| Formula | Case | Method | Remark | Nitrogen 1s chemical shift (initial-state part, relative to nitrogen bonded to 3 F in NF3 vapour, after adding the work function of the surface without adsorbates) [eV] |
|---|---|---|---|---|
| NH-terminated TiN(111) (1 ML of NH on the sites of the next N layer) | N atom (in F2HN, which has no bond to the surface; bonded to H and 2 F; donating an H bond to N) of reacted NF3 (split into F2HN (with H from the slab, with no bond to the surface) and F (on Ti)), adsorbed at an areal density of 1.08/nm² | r2SCAN ΔSCF on r2SCAN+rVV10 geometries | not checked against measurements; an idealized termination; other products may be lower | -5.01 |